DFT results

When tetragonal Sc3CoIn2 [P4/mmm] (under biaxial strain of +2.4% in the (110) plane, other dimensions fixed) is calculated with r²SCAN, the lowest optical phonon at the zone centre (negative if imaginary) is 70.15 cm⁻¹.

We ran r²SCAN on tetragonal AgHg2AlSe4 [I-42m] and found that its lowest optical phonon at the zone centre (negative if imaginary) is 19.21 cm⁻¹.

When orthorhombic ordered AlAs0.2Sb0.8 [Imm2] (at p = 1 GPa) is calculated with GGA-PBEsol, the lowest optical phonon at the zone centre (negative if imaginary) is 52.66 cm⁻¹, the mean lattice thermal conductivity at 300 K is 24.40 W/(m K) and the mean lattice thermal conductivity at 300 K with a single isotope of each element is 24.71 W/(m K).

We ran EAM (force field) on tetragonal TaPt6Al [P4/mmm] and found that its lowest optical phonon at the zone centre (negative if imaginary) is 65.05 cm⁻¹.

When rhombohedral Ir4P4Te3S [R3] (ε_biax = -3% in the (0001) plane) is calculated with HISS, the lowest optical phonon at the zone centre (negative if imaginary) is 126.1 cm⁻¹.

When quaternary Heusler MnCoNiSn [F-43m] (ε_biax = +1% in the (001) plane) is calculated with r²SCAN, the lowest optical phonon at the zone centre (negative if imaginary) is 187.9 cm⁻¹.

We ran PET-OMat-S (machine-learned potential) on orthorhombic Ta7Mo [Cmmm] (ε_biax = -0.8% in the (010) plane) and found that its lowest optical phonon at the zone centre (negative if imaginary) is 87.55 cm⁻¹.

When gamma-TiCu [P4/nmm] (+3% shear strain between [100] and [001]) is calculated with HSE, the lowest optical phonon at the zone centre (negative if imaginary) is 175.8 cm⁻¹.

We ran HSE on CrPd4 [I4/m] (remark: not the ground state) and found that its lowest optical phonon at the zone centre (negative if imaginary) is -255.0 cm⁻¹.

We ran PET-MAD-S 1.6 (machine-learned potential) on Sc3In2N5 [C2/m] and found that its lowest optical phonon at the zone centre (negative if imaginary) is 122.1 cm⁻¹, its mean lattice thermal conductivity at 300 K is 11.71 W/(m K) and its mean lattice thermal conductivity at 300 K with a single isotope of each element is 11.72 W/(m K).

When tetragonal BiTaSe4 [I4_1/a] is calculated with HISS+SOC, the lowest optical phonon at the zone centre (negative if imaginary) is -36.73 cm⁻¹.

We ran MACE-MPA-0 (machine-learned potential) on tetragonal In2Ag2SnSb [P4mm] and found that its lowest optical phonon at the zone centre (negative if imaginary) is 27.42 cm⁻¹.